First-principles data

According to HSE06+D3(BJ), Pt3S3Se2Te (P3m1, #156) has a theoretical energy gap of 0.00 eV.